Pmn21 Cu2HgSiS4(010) on P63mc ZnS(10-10) [4H polytype] by r2SCAN+rVV10 → work of separation 0.556 J m-2, minimum atom–atom distance between film and substrate 2.28 Å, interface dipole potential -0.306 eV
δ-NbN (100) on top of hexagonal CdSe (10-10) by r2SCAN+rVV10 with HSE06 band edges (remark: this method failed a lab check: a barrier's change between two metals on one substrate) → n-type Schottky barrier -0.130 eV, p-type Schottky barrier 1.59 eV